transition-state theory on optB88-vdW//r2SCAN+rVV10 (no better than guessing on published processes) predicts that the initial uptake of tricarbonyl(cycloheptatriene)molybdenum with no inhibitor on clean Mo(110) vs. β-Si3N4(0001) bearing 6.0 OH/nm² and 6.0 NH/nm² (precursor pressure at the surface 10 Pa) (remark: r2SCAN+rVV10 missed its lab check on sticking probabilities; first steps on ideal surfaces, not a film's selectivity; the limits are for a further step that takes 1 s or no time; the slab has a lower form; this approach missed its lab check on selectivity; uptake on Mo(110) may be too high; uptake on hydroxylated Si3N4 may be too high) has a lower bound of log10 of the Mo(110)-to-hydroxylated-Si3N4 uptake-rate ratio at 150 °C of 10.8, a lower bound of log10 of the Mo(110)-to-hydroxylated-Si3N4 uptake-rate ratio at 250 °C of 10.0, a lower bound of log10 of the Mo(110)-to-hydroxylated-Si3N4 uptake-rate ratio at 350 °C of 9.4, an upper bound on log₁₀(r_Mo(110)/r_Si3N4) for hydroxylated Si3N4 at 150 °C of 11.8, an upper bound on log₁₀(r_Mo(110)/r_Si3N4) for hydroxylated Si3N4 at 250 °C of 11.8 and an upper bound on log₁₀(r_Mo(110)/r_Si3N4) for hydroxylated Si3N4 at 350 °C of 10.8.